Simulation summary

When cubic CrSeI [F-43m, no. 216] is calculated with r2SCAN+rVV10, the calculated least direct gap is 1.15 eV.